First-principles data

crystal, method, shortest distance across [Å], interface dipole [eV]
hexagonal Tb(0001)/orthorhombic CrSBr(001) junction, r2SCAN+rVV10, 2.93, -2.11
I41/amd YSi2(001) on C2/m As2Te3(100), r2SCAN+rVV10, 2.93, 0.18
α-Ti3AlC2(0001)/monoclinic GaTe(20-1) junction, r2SCAN+rVV10, 2.64, 0.16
hexagonal Ru(0001)/rhombohedral RhF3(01-12) junction, r2SCAN+rVV10, 1.98, -2.94